Calculated properties

[derived from HSE06, and from the study of a defect (r²SCAN, against HSE06's band edges, with one trapped carrier's self-interaction removed), and from the study of a defect (r²SCAN, against HSE06's band edges)] BaTi2O5 in C2, interstitial H: formation energy of H⁺ at hydrogen's donor level = 1.39 eV
[derived from HSE06, and from the study of a defect (r²SCAN, against HSE06's band edges)] KErSi2O6 in C2/c, interstitial H (remark: 4f levels left out): formation energy of H⁺ at hydrogen's donor level = 2.49 eV
[derived from HSE06, and from the study of a defect (r²SCAN, against HSE06's band edges)] NaNbO3 in R3c, interstitial H: formation energy of H⁺ at hydrogen's donor level = 1.83 eV
[derived from HSE06, and from the study of a defect (r²SCAN, against HSE06's band edges)] AlGa3O6 in Cm, H_i defect: formation energy of H⁺ at hydrogen's donor level = 2.17 eV
[derived from HSE06, and from the study of a defect (r²SCAN, against HSE06's band edges)] CaY2O4 in Fd-3m, interstitial H: formation energy of H⁺ at hydrogen's donor level = 2.18 eV
[derived from HSE06, and from the study of a defect (r²SCAN, against HSE06's band edges)] AlCsO4Ti in Pna2_1, H_i defect: formation energy of H⁺ at hydrogen's donor level = 2.08 eV
[derived from HSE06, and from the study of a defect (r²SCAN, against HSE06's band edges)] GaLiO13Sn2Ta2Zr in C222_1, H_i defect: formation energy of H⁺ at hydrogen's donor level = 1.84 eV
[derived from HSE06, and from a hydrogen-like model (on r²SCAN's band mass), and from the study of a defect (r²SCAN, against HSE06's band edges)] LiInO2 in I41/amd, interstitial H: formation energy of H⁺ at hydrogen's donor level = 1.85 eV
[derived from HSE06, and from the study of a defect (r²SCAN, against HSE06's band edges)] BaO4Tm2 in Pnma, H_i defect (remark: 4f levels left out): formation energy of H⁺ at hydrogen's donor level = 2.04 eV
[derived from HSE06, and from a hydrogen-like model (on r²SCAN's band mass), and from the study of a defect (r²SCAN, against HSE06's band edges)] RbGa3O5 in Pbcm, interstitial H: formation energy of H⁺ at hydrogen's donor level = 2.07 eV
[derived from HSE06, and from the study of a defect (r²SCAN, against HSE06's band edges, with one trapped carrier's self-interaction removed), and from the study of a defect (r²SCAN, against HSE06's band edges)] O7SrTi3 in Cm, H_i defect: formation energy of H⁺ at hydrogen's donor level = 0.97 eV
[derived from HSE06, and from the study of a defect (r²SCAN, against HSE06's band edges)] LBO (B3LiO5) in Pna2_1, H_i defect: formation energy of H⁺ at hydrogen's donor level = 2.19 eV
[derived from HSE06, and from the study of a defect (r²SCAN, against HSE06's band edges, with one trapped carrier's self-interaction removed), and from the study of a defect (r²SCAN, against HSE06's band edges)] NbO8ScSi2 in I-4m2, H_i defect: formation energy of H⁺ at hydrogen's donor level = 1.69 eV
[derived from HSE06, and from the study of a defect (r²SCAN, against HSE06's band edges)] Be2O5Tm2 in P-1, H_i defect (remark: 4f levels left out): formation energy of H⁺ at hydrogen's donor level = 1.36 eV
[derived from HSE06, and from the study of a defect (r²SCAN, against HSE06's band edges)] ErO3Pr in Pnma, H_i defect (remark: 4f levels left out): formation energy of H⁺ at hydrogen's donor level = 1.86 eV
[derived from HSE06, and from the study of a defect (r²SCAN, against HSE06's band edges)] phenakite-type Li2MoO4, H_i defect: formation energy of H⁺ at hydrogen's donor level = 2.09 eV
[derived from HSE06, and from the study of a defect (r²SCAN, against HSE06's band edges)] Au2BaO4 in I4_1/a, H_i defect: formation energy of H⁺ at hydrogen's donor level = 1.36 eV
[derived from HSE06, and from the study of a defect (r²SCAN, against HSE06's band edges)] CaO7Ti3 in P2_1/m, H_i defect: formation energy of H⁺ at hydrogen's donor level = 1.75 eV
[derived from HSE06, and from the study of a defect (r²SCAN, against HSE06's band edges)] O8W2Zr in P2_13, H_i defect: formation energy of H⁺ at hydrogen's donor level = 1.42 eV
[derived from HSE06, and from the study of a defect (r²SCAN, against HSE06's band edges, with one trapped carrier's self-interaction removed), and from the study of a defect (r²SCAN, against HSE06's band edges)] BaNb2O6 in P-3, H_i defect: formation energy of H⁺ at hydrogen's donor level = 1.52 eV
[derived from HSE06, and from the study of a defect (r²SCAN, against HSE06's band edges, with one trapped carrier's self-interaction removed), and from the study of a defect (r²SCAN, against HSE06's band edges)] vigezzite (CaNb2O6), H_i defect: formation energy of H⁺ at hydrogen's donor level = 1.25 eV
[derived from HSE06, and from the study of a defect (r²SCAN, against HSE06's band edges)] O8SiZr3 in I-42m, H_i defect: formation energy of H⁺ at hydrogen's donor level = 2.49 eV
[derived from HSE06, and from the study of a defect (r²SCAN, against HSE06's band edges)] Mg4Zn3O7 in I4/mmm, interstitial H: formation energy of H⁺ at hydrogen's donor level = 3.55 eV
[derived from HSE06, and from the study of a defect (r²SCAN, against HSE06's band edges)] Ac3AlO6 in Cmc2_1, H_i defect: formation energy of H⁺ at hydrogen's donor level = 1.47 eV